Ga₆Sb₃Se₂S (space group No. 12) by vdW-DF-cx (remark: doubtful: it includes the strain energy of another functional's geometry) → energy relative to the composition-weighted average of Ga₂SbSe and Ga₂SbS in their R-3m forms 1.151 meV per atom
Hf₃TiN₄Br₄ (space group No. 6) by r²SCAN+D3(BJ) → computed band gap 1.59 eV
Sc₂FeRuIn₂ (space group No. 38), +3.6% uniaxial strain parallel to [100] by HSE06 hybrid DFT → V/N 18.0 Å3/atom
Pb₂Zn₂BiSbF₂ (space group No. 99) by BLYP → V/N 24.8 Å3/atom
alpha-aluminium arsenate by TASK → computed band gap 6.59 eV
Ge₂SeTe (space group No. 166) by PET-OMAD-S (machine-learned potential) → V/N 23.5 Å3/atom
SnSTe (space group No. 12), +1.6% equibiaxial strain in (100) by rev-vdW-DF2 → V/N 29.7 Å3/atom
Hf₂SeS (space group No. 74) by HSE06 hybrid DFT → Debye temperature from elastic wave velocities 334.2 K
W₂Te₃Se (space group No. 8) by optB88-vdW (remark: doubtful: it includes the strain energy of another functional's geometry) → energy relative to the composition-weighted average of WSe₂ and WTe₂ in their P63/mmc forms 17.37 meV per atom
HfSn₃SSe₇ (space group No. 156) by HSE06+D3(BJ) → V/N 24.1 Å3/atom
TaTi₃Mo₄ (space group No. 47) by LDA (VWN) → mean density of states in a window of roughly ±0.2 eV centred on EF 1.497 states/eV per atom
Au₂AgCu (space group No. 65) by PET-OMAD-S (machine-learned potential) → V/N 15.6 Å3/atom
YGaO2S (space group P4mm) by BEEF-vdW → maximum zone-centre vibrational frequency of the computational cell 609.4 cm⁻¹
TiSSe (space group No. 31) by vdW-DF3-opt2 → mean density of states in a window of roughly ±0.4 eV centred on EF 0.301 states/eV per atom
BaSrN₂Cl (space group No. 2) by HSE06 hybrid DFT (remark: doubtful: a missing or small moment may come from starting with too little spin, or none) → mean density of states in a window of roughly ±0.4 eV centred on EF 0.150 states/eV per atom
strontium carbonate (space group No. 44) by BEEF-vdW → E_form -2.34 eV/atom [lab value: SrCO3 (strontianite, Pnma): formation enthalpy = -291.9 kcal/mol (298 K)]
L21 MnCo₂Si, +1.5% equibiaxial strain in (110) by PBEsol+DMFT → long-time d-shell moment in the paramagnet (maximum over sites) 3.332 Bohr magnetons, largest instantaneous d-shell magnetic moment 3.526 Bohr magnetons
RhMn (space group Pm-3m) by AM05 → magnetic moment 2.02 μ_B/atom
chalcopyrite copper gallium selenide, -0.8% uniaxial strain parallel to [100] by r2SCAN meta-GGA → strain energy per atom 0.242 meV per atom, applied uniaxial stress (σ > 0 for tension) -0.441 GPa
wurtzite cadmium(II) oxide, -1% uniaxial strain parallel to [1-100] by r2SCAN meta-GGA → lowest optical phonon frequency at Γ (imaginary shown as negative) 55.69 cm⁻¹
Mo₃Rh₂Co (space group No. 187) by HSE06 hybrid DFT (remark: doubtful) → E_form 0.10 eV/atom
Ac₄SeS₃Cl₄ (space group No. 215) by r2SCAN meta-GGA (remark: doubtful) → directionally averaged hole effective mass (harmonic mean) 1.496 m_e
Cd₂BeZnS₂Se₂ (space group No. 6) by HLE16 → directionally averaged hole effective mass (harmonic mean) 0.603 m_e
ZrCu2In (space group Fm-3m), at 6 GPa by DFT (PBEsol) → elastic constant C44 91.27 GPa, Poisson's ratio (Voigt–Reuss–Hill average) 0.323, longitudinal sound velocity vl (polycrystalline) 5.221 km s⁻¹, speed of sound (shear waves, polycrystal) 2.670 km s⁻¹, Debye temperature from elastic wave velocities 358.5 K
Co₂SbAsSe₂ (space group No. 4) by DFT (PBEsol) → lowest optical phonon frequency at Γ (imaginary shown as negative) 109.4 cm⁻¹
Sn2Si5Ge (space group Pm) by GFN1-xTB (tight binding) → V/N 24.6 Å3/atom
L21 Co₂FeAl, uniaxial ε_[111] = +1.5%, ε⊥ = 0 by SevenNet-0 (machine-learned potential) (remark: without LO-TO splitting) → highest optical phonon frequency at Γ 309 cm⁻¹
Ta₂NbB₆ (space group No. 191) by r2SCAN meta-GGA → V/N 9.2 Å3/atom
Co₄CuAgAl₂ (space group No. 65) by r2SCAN meta-GGA (remark: doubtful: the cell and its end members may not have kept one structure) → energy relative to the composition-weighted average of Co₂CuAl and Co₂AgAl in their I4/mmm forms 12.92 meV per atom
In₂Ga₂AlAs₅ (space group No. 119) by DFT (PBEsol) (remark: doubtful: the gap is so narrow that the bands may be inverted) → effective mass of electrons 0.02 m_e
Gd₂AsO₂ (space group No. 139) by r²SCAN+SOC → magnetic moment 2.79 μ_B/atom
Sc₄In₃N₇ (space group No. 160) by PET-OMat-S (machine-learned potential) → elastic constant C44 90.84 GPa, Poisson's ratio (Voigt–Reuss–Hill average) 0.247, longitudinal sound velocity vl (polycrystalline) 7.304 km s⁻¹, speed of sound (shear waves, polycrystal) 4.231 km s⁻¹, Debye temperature from elastic wave velocities 607.9 K